Calculated properties

hexagonal RbZnBe$_{3}$F$_{9}$ (rubidium zinc beryllium fluoride) [#188] by DFT-r2SCAN => hole eff. mass (c direction) 6.7 m_e
monoclinic AgP$_{2}$ (silver phosphide) [#14] by GW (G₀W₀@r2SCAN) => theoretical bandgap energy 1.14 eV
Ba2Pd3InSb4 [P-4m2] by r2SCAN+rVV10 => mean atomic volume 25.4 Å^3/atom
orthorhombic intermetallic Sc$_{5}$MgNi$_{6}$ [#71] by DFT-r2SCAN => interband imaginary permittivity ε″ at 3 eV 13, interband imaginary permittivity ε″ at 5 eV 11
C6H6BrCuNO4 [P21/c] by r2SCAN+rVV10 => spin splitting between the valence band edges 0.20 eV, fully spin-polarised energy range at the bottom of the conduction band 1.02 eV
triclinic FeNa$_{2}$GeF$_{6}$ [#1] by r2SCAN+U => mean atomic volume 13.5 Å^3/atom
Pd2SbO6 [P42/mnm] by DFT-r2SCAN => occupation n_2p per O atom 4.9, O 2p-band center vs. E$_{F}$ (occupied states) -4.36 eV
trigonal intermetallic Co$_{2}$Al [#164] by DFT-r2SCAN => bulk modulus 177 GPa
monoclinic intermetallic La$_{2}$CoAg [#11] by DFT-r2SCAN => d(log moment)/d(log volume) 2.94, hydrostatic bulk modulus 43.6 GPa
monoclinic Li$_{5}$RhO$_{4}$ (lithium rhodium oxide) [#10] by DFT-HSE06 => theoretical bandgap energy 3.34 eV
monoclinic NiP$_{4}$O$_{12}$ [#15] by r2SCAN+U => mean atomic volume 12.5 Å^3/atom
hexagonal MoSeS [#187] by r2SCAN+rVV10 => m$_{h}$* (ab plane) 0.76 m_e, hole eff. mass (c direction) 1.0 m_e
EuHfRh2 [P4/mmm] by DFT-r2SCAN => theoretical bandgap energy 0.00 eV
monoclinic C$_{5}$H$_{8}$CuO$_{5}$ [#14] by DFT-HSE06 => theoretical bandgap energy 4.26 eV
orthorhombic intermetallic Sc$_{2}$RhZn [#51] by DFT-r2SCAN => worst-axis ρ$_{0λ}$ 21.3 ×10⁻¹⁶ Ω m²
rhombohedral Cs$_{2}$BaV$_{2}$O$_{7}$ (cesium barium vanadium oxide) [#166] by r2SCAN shifted to the HSE06 gap => long-wavelength refractive index 1.72, electronic dielectric constant 2.97, real refractive index (589 nm) 1.76, Δn (long-wavelength limit) 0.062, 589 nm birefringence 0.064, V$_{d}$ 28